Formula; Theory; Shortest distance to an Ru atom at the transition state of the lowest-barrier hop [angstrom]; Height above the topmost atom of the clean surface at the saddle point of the lowest-barrier hop [angstrom]; Bader charge at the saddle point of the lowest-barrier hop [e]; Absolute Hirshfeld spin moment of the adatom at the saddle point of the easiest hop [Bohr magnetons]
Zn adatom on Ru(10-10); DFT (PBEsol); 2.44; 1.63; 0.21; 0.00